First-principles data

Al₂CuMn₂Dy [Pmma, orthorhombic] / GGA-PBE / energy of formation -0.08 eV/atom
Si3Ge5 [Pmm2], +1.5% biaxial strain in the (100) plane / Tersoff (force field) / volume 22.1 Å³/atom
Au / GGA-PBEsol / bulk modulus 177 GPa; vs expt.: bulk modulus = 167 GPa (fcc, commercial purity)
ordered GaP₀.₅As₀.₅ [P3m1, trigonal], -1% biaxial strain in the (10-10) plane / HSE06@PBE / calculated smallest direct gap 1.527 eV; vs expt.: GaP0.5As0.5 (alloy, F-43m): smallest direct gap = 2.04 eV (polycrystal, 1e+17 carriers per cm³, 300 K, electroreflectance)